We ran r2SCAN meta-GGA on NaLuF₄ (sodium lutetium tetrafluoride) (space group I4₁/amd, no. 141) and found that its calculated minimum vertical gap between the valence and conduction bands is 7.09 eV.